Q: What does r2SCAN give for Ag₂Au (I4/mmm) (+3% biaxial strain in the (001) plane) (remark: doubtful)?
A: The energy relative to the unstrained cell is 4.630 meV/atom.

Task: estimate the PET-OMAD-S+D3(BJ) (machine-learned potential) result for InAlSTe (Pm) (-0.5% biaxial strain in the (001) plane) (remark: doubtful: it relaxed to a cell whose proportions differ from the given one's by over 8%).
Answer: energy relative to the unstrained cell 0.228 meV/atom and mean in-plane stress, positive in tension -0.318 GPa

Task: estimate the PBEsol result for Ti₂PtNiGe₂ (R3m) (+2% uniaxial strain along [0001], other dimensions held).
Answer: energy relative to the unstrained cell 5.488 meV/atom and uniaxial stress, positive in tension 5.400 GPa

Task: estimate the SCAN result for Ga₃P₂As (I4̄m2) (-2% biaxial strain in the (001) plane).
Answer: energy relative to the unstrained cell 7.529 meV/atom and mean in-plane stress, positive in tension -3.037 GPa